{"formula": "LiLa3B2O8", "sg": "P-3m1", "xc": "r2SCAN shifted to the HSE06 gap", "static index of refraction (electronic only)": 2.00, "high-frequency dielectric constant": 4.00, "real part of the complex refractive index at 589 nm": 2.03, "optical anisotropy Δn in the long-wavelength limit": 0.066, "birefringence at 589 nm": 0.070, "Abbe number (νd)": 43}
{"formula": "Ag2 Bi1 Se4 Y1", "sg": "P2/m", "xc": "r2SCAN shifted to the HSE06 gap", "static index of refraction (electronic only)": 3.43, "high-frequency dielectric constant": 11.8, "real part of the complex refractive index at 589 nm": 4.49, "optical anisotropy Δn in the long-wavelength limit": 0.197, "birefringence at 589 nm": 0.509, "threshold energy for direct absorption of 1 per micrometer [eV]": 1.80}